DFT results

| formula | system | method | remark | d_min(Y–X), X = any neighbouring atom [Å] |
|---|---|---|---|---|
| extra Y atom in porous OSG (SiCOH) with CH3:Si = 2:3 | charge state +1, averaged over the lowest-energy site in each cell | r²SCAN | this method missed its lab check; the glass is a bond-switching model | 2.04 |